First-principles data

* Sc4TiN4 in I4/m: r2SCAN enthalpy of formation -1.9 eV atom⁻¹
* KNa₂As in #59: the study of doping limits (r²SCAN, against HSE06's band edges) lowest Fermi level attainable by p-type doping, referenced to the VBM -0.21 eV, n-type doping limit below the conduction band minimum -0.81 eV
* Ni₉Zn₂Ga₆Al in #148, slab: large: r2SCAN H adsorption energy (r2SCAN) -0.52 eV, r²SCAN adsorption energy of CH₃ 0.69 eV, E_ads(H) − E_ads(CH₃) (r²SCAN) -1.20 eV
* CuFe₂Mo₃O₁₂(101) surface in #2, on: cation: r²SCAN+U E_ads(H₂O) on a metal or metalloid ion -0.76 eV, E_ads(NH₃) on a metal or metalloid ion -1.13 eV, H₂O adsorption energy minus NH₃ adsorption energy on a metal/metalloid cation 0.37 eV
* Y₃ZrTiPt₃ in #162: r2SCAN (remark: the magnetic order is undecided) magnetic moment 0.0 μ_B/atom
* AcCdAsSe in #59: r²SCAN+rVV10 B_0 62 GPa
* YCu₃Ga₂Rh₂O₁₂ in #201: r2SCAN B_0 233 GPa
* ThSi in Fm-3m: r²SCAN+rVV10 G-modulus 46 GPa, elastic modulus 117 GPa